Calculated properties

## Y4HfN5 (space group I4/m), (110) surface, 16.0 Å film
HSE12s results
calculated energy gap: 0.0 eV